First-principles data

r²SCAN predicts that RbCu3O2 (P-3m1) has an electron density of states mass of 2.0 m_e, an effective density of conduction states at 300 K of 7.2e+19 per cm³, a distance to the next conduction band of 0.80 eV, a hole mass of 1.1 m_e, a hole density of states mass of 2.6 m_e and an effective density of valence states at 300 K of 1.1e+20 per cm³.
r²SCAN gives FeGeS (P21/c) an electron density of states mass of 2.7 m_e, an effective density of conduction states at 300 K of 1.1e+20 per cm³, a distance to the next conduction band of 0.25 eV, a hole mass of 3.0 m_e, a hole density of states mass of 8.2 m_e and an effective density of valence states at 300 K of 5.9e+20 per cm³.
r2SCAN+rVV10 gives CdS (P42/mnm) an electron density of states mass of 0.17 m_e, an effective density of conduction states at 300 K of 1.8e+18 per cm³, a distance to the next conduction band of 1.79 eV, a hole mass of 1.4 m_e, a hole density of states mass of 2.6 m_e and an effective density of valence states at 300 K of 1.1e+20 per cm³. Experimentally, CdS (phase not stated) has a hole mass of 0.8 m_e (weighted average).
r2SCAN+U gives Li<sub>3</sub>Ni<sub>2</sub>SbO<sub>6</sub> (No. 12) an electron density of states mass of 0.52 m_e, an effective density of conduction states at 300 K of 9.5e+18 per cm³, a distance to the next conduction band of its spin of 0.53 eV, a hole mass of 7.0 m_e, a hole density of states mass of 9.9 m_e and an effective density of valence states at 300 K of 7.8e+20 per cm³.
r2SCAN+rVV10 predicts that rhombohedral RbTl₂TmCl₆ (R3̄) has an electron density of states mass of 0.92 m_e, an effective density of conduction states at 300 K of 2.2e+19 per cm³, a distance to the next conduction band of 0.67 eV, a hole mass of 3.1 m_e, a hole density of states mass of 3.3 m_e and an effective density of valence states at 300 K of 1.5e+20 per cm³.
r²SCAN predicts that potassium cobalt uranium nitride (KCoUN<sub>3</sub>) (No. 11) has an electron density of states mass of 12 m_e, an effective density of conduction states at 300 K of 1e+21 per cm³, a distance to the next conduction band of its spin of 0.04 eV, a hole mass of 3.3 m_e, a hole density of states mass of 4.8 m_e and an effective density of valence states at 300 K of 2.7e+20 per cm³.
r²SCAN gives Ag<sub>2</sub>ZnSiO<sub>4</sub> (No. 7) an electron density of states mass of 0.35 m_e, an effective density of conduction states at 300 K of 5.2e+18 per cm³, a distance to the next conduction band of 3.27 eV, a hole mass of 4.8 m_e, a hole density of states mass of 13 m_e and an effective density of valence states at 300 K of 1.1e+21 per cm³.
r2SCAN+rVV10 gives Cs<sub>6</sub>H<sub>2</sub>BrF<sub>3</sub> (No. 12) an electron density of states mass of 1.2 m_e, an effective density of conduction states at 300 K of 3.2e+19 per cm³, a distance to the next conduction band of 0.04 eV, a hole mass of 19 m_e, a hole density of states mass of 16 m_e and an effective density of valence states at 300 K of 1.6e+21 per cm³.
r2SCAN+U gives Be<sub>3</sub>Mn<sub>4</sub>Si<sub>3</sub>O<sub>12</sub>Se (No. 218) an electron density of states mass of 0.44 m_e, an effective density of conduction states at 300 K of 7.3e+18 per cm³, a distance to the next conduction band of its spin of 1.01 eV, a hole mass of 13 m_e, a hole density of states mass of 13 m_e and an effective density of valence states at 300 K of 1.2e+21 per cm³.
r2SCAN+rVV10 predicts that K<sub>2</sub>SnGeBr<sub>6</sub> (No. 146) has an electron density of states mass of 1.4 m_e, an effective density of conduction states at 300 K of 4.3e+19 per cm³, a distance to the next conduction band of 0.00 eV, a hole mass of 0.25 m_e, a hole density of states mass of 0.24 m_e and an effective density of valence states at 300 K of 3e+18 per cm³.
r2SCAN+rVV10 predicts that thallium copper palladium chloride (TlCu<sub>2</sub>PdCl<sub>8</sub>) (No. 2) has an electron density of states mass of 9.8 m_e, an effective density of conduction states at 300 K of 7.7e+20 per cm³, a distance to the next conduction band of its spin of 0.14 eV, a hole mass of 2.3 m_e, a hole density of states mass of 2.7 m_e and an effective density of valence states at 300 K of 1.1e+20 per cm³.
r2SCAN+rVV10 predicts that C<sub>2</sub>H<sub>5</sub>ClN<sub>4</sub> (No. 14) has an electron density of states mass of 6.8 m_e, an effective density of conduction states at 300 K of 4.5e+20 per cm³, a distance to the next conduction band of 0.00 eV, a hole mass of 20 m_e, a hole density of states mass of 12 m_e and an effective density of valence states at 300 K of 1.1e+21 per cm³.
r²SCAN predicts that scandium neptunium oxide (Sc<sub>2</sub>NpO<sub>6</sub>) (No. 136) has an electron density of states mass of 19 m_e, an effective density of conduction states at 300 K of 2e+21 per cm³, a distance to the next conduction band of its spin of 0.00 eV, a hole density of states mass of 30 m_e, an effective density of valence states at 300 K of 4.2e+21 per cm³ and a distance to the next valence band of its spin of 0.00 eV.
r²SCAN predicts that germanium(IV) oxide (GeO<sub>2</sub>) (No. 20) has an electron density of states mass of 0.48 m_e, an effective density of conduction states at 300 K of 8.3e+18 per cm³, a distance to the next conduction band of 1.77 eV, a hole mass of 4.7 m_e, a hole density of states mass of 11 m_e and an effective density of valence states at 300 K of 9.7e+20 per cm³.
r2SCAN+rVV10 predicts that lead cadmium chloride (Pb<sub>3</sub>CdCl<sub>8</sub>) (No. 21) has an electron density of states mass of 0.81 m_e, an effective density of conduction states at 300 K of 1.8e+19 per cm³, a distance to the next conduction band of 0.13 eV, a hole mass of 0.45 m_e, a hole density of states mass of 0.95 m_e and an effective density of valence states at 300 K of 2.3e+19 per cm³.
r2SCAN+rVV10 gives C<sub>22</sub>H<sub>15</sub>ClN<sub>2</sub> (No. 2) an electron density of states mass of 10 m_e, an effective density of conduction states at 300 K of 8.2e+20 per cm³, a distance to the next conduction band of 0.01 eV, a hole mass of 3.2 m_e, a hole density of states mass of 3.7 m_e and an effective density of valence states at 300 K of 1.8e+20 per cm³.
r²SCAN gives potassium thulium plutonium oxide (K<sub>2</sub>TmPuO<sub>6</sub>) (No. 225) an electron density of states mass of 21 m_e, an effective density of conduction states at 300 K of 2.4e+21 per cm³, a distance to the next conduction band of its spin of 0.00 eV, a hole mass of 5.8 m_e, a hole density of states mass of 29 m_e and an effective density of valence states at 300 K of 3.9e+21 per cm³.
r²SCAN predicts that barium silver aluminum fluoride (BaAgAlF<sub>6</sub>) (No. 149) has an electron density of states mass of 0.63 m_e, an effective density of conduction states at 300 K of 1.2e+19 per cm³, a distance to the next conduction band of 2.67 eV, a hole mass of 41 m_e, a hole density of states mass of 34 m_e and an effective density of valence states at 300 K of 5e+21 per cm³.
r2SCAN+rVV10 predicts that γ′-gallium monoselenide (No. 166) has an electron density of states mass of 0.15 m_e, an effective density of conduction states at 300 K of 1.5e+18 per cm³, a distance to the next conduction band of 1.23 eV, a hole mass of 0.36 m_e, a hole density of states mass of 0.68 m_e and an effective density of valence states at 300 K of 1.4e+19 per cm³. In experiments on GaSe (phase not stated), the hole mass is 0.5 m_e (density-of-states, approximate value, p-type, Hall constant).
r²SCAN gives Eu<sub>2</sub>BN<sub>2</sub>I (No. 166) an electron density of states mass of 0.40 m_e, an effective density of conduction states at 300 K of 6.4e+18 per cm³, a distance to the next conduction band of its spin of 1.69 eV, a distance to the conduction bottom of the other spin of 0.06 eV, a hole mass of 16 m_e and a hole density of states mass of 19 m_e.
r²SCAN predicts that Ra2PdO3 (Immm) has an electron density of states mass of 1.0 m_e, an effective density of conduction states at 300 K of 2.6e+19 per cm³, a distance to the next conduction band of 2.53 eV, a hole mass of 1.8 m_e, a hole density of states mass of 3.7 m_e and an effective density of valence states at 300 K of 1.8e+20 per cm³.
r2SCAN+U gives rubidium gallium chromium fluoride (Rb<sub>2</sub>GaCrF<sub>6</sub>) (No. 225) an electron density of states mass of 20 m_e, an effective density of conduction states at 300 K of 2.2e+21 per cm³, a distance to the next conduction band of its spin of 0.00 eV, a hole mass of 1.1 m_e, a hole density of states mass of 2.6 m_e and an effective density of valence states at 300 K of 1e+20 per cm³.
r2SCAN+rVV10 gives C<sub>12</sub>H<sub>14</sub>N<sub>2</sub>O<sub>8</sub>S<sub>2</sub> (No. 14) an electron density of states mass of 9.5 m_e, an effective density of conduction states at 300 K of 7.4e+20 per cm³, a distance to the next conduction band of 0.00 eV, a hole mass of 45 m_e, a hole density of states mass of 18 m_e and an effective density of valence states at 300 K of 2e+21 per cm³.
r2SCAN+rVV10 gives KCuAsCl<sub>6</sub> (No. 5) an electron density of states mass of 5.2 m_e, an effective density of conduction states at 300 K of 3e+20 per cm³, a distance to the next conduction band of its spin of 2.40 eV, a hole mass of 5.1 m_e, a hole density of states mass of 4.6 m_e and an effective density of valence states at 300 K of 2.5e+20 per cm³.